Computed values

The (11-20) surface of Rh3NiAl6 (P3m1) (6.2 Å film) was studied in DFT-PBEsol, where its N(E) within ~0.2 eV of E_F equals 0.545 states/eV per atom.
The (11-20) surface of BaLaAl2Ge2 (P-3m1) (8.6 Å film) was studied in DFT-r2SCAN, where its N(E) within ~0.2 eV of E_F equals 0.430 states/eV per atom.
A (101) thin film of intermetallic VPd3Cu2 (film thickness ca. 13 Å, Miller indices {301} in the underlying tetragonal lattice, Zn substitution at the outermost Cu positions) was studied in DFT-HSE06, where its N(E) within ~0.2 eV of E_F equals 0.433 states/eV per atom.
Within DFT-PBEsol, a (100) thin film of intermetallic Pd2In3 (approximately 11 Å thick, with Tl on the outermost In sites) is found to have a N(E) within ~0.2 eV of E_F of 0.372 states/eV per atom.
the (10-10) hexagonal intermetallic WCo5 surface (P-62m) (3.8 Å thick layer) was studied in DFT-PBEsol, where its N(E) within ~0.2 eV of E_F equals 1.631 states/eV per atom, its degree of spin polarisation around E_F equals -45.35 % and its largest atomic spin magnetic moment equals 1.379 μB.
the (0001) rhombohedral intermetallic Ir3Rh3Pt surface (R-3) (8.8 Å thick layer) was studied in DFT-HSE06, where its N(E) within ~0.2 eV of E_F equals 0.816 states/eV per atom.
Within DFT-PBEsol, the (0001) trigonal hafnium indium nitride Hf6In2N surface (P-3m1) (10.2 Å thick layer) is found to have a N(E) within ~0.2 eV of E_F of 1.283 states/eV per atom.
Within HSEsol, the (001) orthorhombic intermetallic Pd8InGa2 surface (Immm) (18.2 Å thick layer) is found to have a N(E) within ~0.2 eV of E_F of 0.276 states/eV per atom.
A (010) thin film of barium silver nitride Ba4Ag2N (≈12-Å-thick layer with the outermost Ba substituted by Ca, indices in the ordered crystal's lattice basis) was studied in HISS, where its N(E) within ~0.2 eV of E_F equals 0.689 states/eV per atom.
the (101) tetragonal intermetallic La5In3 surface (I4/mcm) (8.3 Å thick layer) was studied in DFT-PBEsol, where its N(E) within ~0.2 eV of E_F equals 1.194 states/eV per atom.
Within r²SCAN+SOC, the (11-20) hexagonal intermetallic ZrAuIn surface (P6_3/mmc) (4.8 Å thick layer) is found to have a N(E) within ~0.2 eV of E_F of 0.968 states/eV per atom.
the (100) tetragonal intermetallic TaIr2Ga surface (I4/mmm) (6.0 Å thick layer) was studied in DFT-PBEsol (remark: doubtful), where its N(E) within ~0.2 eV of E_F equals 0.920 states/eV per atom.
Within DFT-HSE06, the (110) cubic intermetallic SrCaPtAu surface (F-43m) (5.1 Å thick layer) (remark: doubtful) is found to have a N(E) within ~0.2 eV of E_F of 0.331 states/eV per atom.
Within DFT-PBEsol, the (11-20) rhombohedral niobium palladium sulfide Nb3PdS6 surface (R-3) (11.6 Å thick layer) is found to have a N(E) within ~0.2 eV of E_F of 0.481 states/eV per atom.
Within BLYP, hexagonal intermetallic RuCu (P-6m2) is found to have a N(E) within ~0.2 eV of E_F of 1.222 states/eV per atom and an average v_F of 3.671 10⁵ m/s.
the (110) tetragonal intermetallic Ta2VFe surface (P4/mmm) (6.5 Å thick layer) was studied in DFT-HSE06, where its N(E) within ~0.2 eV of E_F equals 0.585 states/eV per atom, its degree of spin polarisation around E_F equals -7.62 % and its largest atomic spin magnetic moment equals 2.613 μB.
W4Ni3 (Cm) was studied in DFT-HSE06, where its N(E) within ~0.2 eV of E_F equals 0.605 states/eV per atom.
Within DFT-r2SCAN, tetragonal intermetallic Ti2Ni2Ga (P4/mbm) is found to have a N(E) within ~0.2 eV of E_F of 0.536 states/eV per atom.
A (010) thin film of intermetallic Co2Pt2NiAl (≈7-Å-thick layer with the outermost Al substituted by Cu, indices in the ordered crystal's lattice basis) was studied in DFT-PBEsol, where its N(E) within ~0.2 eV of E_F equals 1.157 states/eV per atom, its degree of spin polarisation around E_F equals -62.97 % and its largest atomic spin magnetic moment equals 1.867 μB.
Within DFT-r2SCAN, the (110) surface of HfTiMoNi (F-43m) (8.8 Å film) is found to have a N(E) within ~0.2 eV of E_F of 0.792 states/eV per atom.
Within DFT-HSE06, the (100) tetragonal titanium gallium nitride Ti3GaN surface (P4/mbm) (8.5 Å thick layer) is found to have a N(E) within ~0.2 eV of E_F of 0.564 states/eV per atom.
Within DFT-HSE06, tetragonal iron nickel arsenide Fe2NiAs (I4/mmm) is found to have a N(E) within ~0.2 eV of E_F of 0.223 states/eV per atom, a degree of spin polarisation around E_F of -2.98 % and a largest atomic spin magnetic moment of 3.097 μB.
Within DFT-r2SCAN, the (100) tetragonal lanthanum copper gallium germanide LaCu2GaGe surface (P4/nmm) (6.3 Å thick layer) (remark: doubtful) is found to have a N(E) within ~0.2 eV of E_F of 0.571 states/eV per atom.
the (010) orthorhombic ordered NbNiGe0.5Si0.5 surface (Pmc2_1) (14.2 Å thick layer) was studied in HSE12s, where its N(E) within ~0.2 eV of E_F equals 0.561 states/eV per atom.
the (101) tetragonal intermetallic WNi3Zn2 surface (P4/mmm) (12.9 Å thick layer) was studied in DFT-PBEsol, where its N(E) within ~0.2 eV of E_F equals 0.579 states/eV per atom.
The (110) surface of HfTa4Ir5 (P4/mmm) (8.1 Å film) was studied in HSEsol, where its N(E) within ~0.2 eV of E_F equals 0.616 states/eV per atom.
Within DFT-HSE06, tetragonal intermetallic Au5Zn4Al (P4/mmm) is found to have a N(E) within ~0.2 eV of E_F of 0.209 states/eV per atom.
Within PBEsol+D3(BJ), the (010) monoclinic Ge3Se4 surface (C2/m) (3.7 Å thick layer) (remark: doubtful) is found to have a N(E) within ~0.2 eV of E_F of 0.329 states/eV per atom.
the (0001) rhombohedral intermetallic MnFe2Ni2 surface (R-3m) (12.0 Å thick layer) was studied in BEEF-vdW, where its N(E) within ~0.2 eV of E_F equals 1.003 states/eV per atom, its degree of spin polarisation around E_F equals -66.54 % and its largest atomic spin magnetic moment equals 3.327 μB.
Within DFT-r2SCAN, hexagonal intermetallic Mg2PtAl (P6_3/mmc) is found to have a N(E) within ~0.2 eV of E_F of 0.273 states/eV per atom.
Within DFT-PBEsol, the (100) tetragonal intermetallic ZrIrPtZn surface (I-4m2) (8.2 Å thick layer) is found to have a N(E) within ~0.2 eV of E_F of 0.636 states/eV per atom.
Within DFT-PBEsol, the (101) tetragonal lanthanum ruthenium antimonide LaRu2Sb2 surface (I4/mmm) (4.1 Å thick layer) is found to have a N(E) within ~0.2 eV of E_F of 1.128 states/eV per atom.